Calculated properties

We ran HSE06 on tetragonal silver gallium disulfide (+0.8% biaxial strain in the (110) plane) and found that its computed energy gap is 2.24 eV. When unstrained AgGaS2 (I-42d) is measured, the band gap is 2.73 eV. When Al2P4N3As3 (Amm2) (on the lattice of Al2B4N3As3) is calculated with BEEF-vdW, the DOS within ~0.4 eV of EF is 0.326 states/eV per atom. When SnBa3O4 (Pmm2) is calculated with SevenNet-0 (machine-learned potential) (remark: doubtful: it relaxed to a cell whose proportions differ from the given one's by over 8%), the formation energy per atom is -2.23 eV atom⁻¹. We ran r2SCAN on AsAl3N3Sb (Cm) and found that its average distance from the As site to its 3 nearest neighbors is 2.570 Å.